| compound | symmetry | case | functional | bulk resistivity at room temperature [μΩ·cm] | observed |
|---|---|---|---|---|---|
| Ru-Ir compound RuIr | P4/nmm | with the lattice vectors of RuNi | PBEsol | 3.8 | - |
| calcium zinc platinum germanide (CaZnPtGe2) | I-4m2 | - | PBEsol | 30.7 | - |
| hafnium zirconium titanium silicide (HfZrTi2Si4) | Pm | - | PBEsol | 21.5 | - |
| Ta-V-Mo compound TaV3Mo4 | Pmmm | - | r2SCAN | 7.0 | - |
| tantalum niobium nitride (Ta5NbN6) | Imm2 | - | PBEsol | 11.6 | - |
| LaYAuGe | Amm2 | - | PBEsol | 75.9 | - |
| palladium germanide (PdGe) | P4/nmm | - | PBEsol | 10.2 | PdGe (Pnma): resistivity = 13 μΩ cm (grown by annealing Pd film on undoped Ge(001)) |
| Nb6C3N2 | C2/m | - | r2SCAN | 39.5 | - |
| V4CN | C2/m | on the lattice of Ta4CN | PBEsol | 88.5 | - |
| Ti-Ta-Nb compound TiTaNb | P3m1 | - | PBEsol | 49.5 | - |
| Hf-Mo-Ga compound HfMoGa | Imma | - | PBEsol | 28.9 | - |
| Ta-Nb-Ru compound Ta2Nb2Ru | I4/mmm | - | PBEsol | 10.8 | - |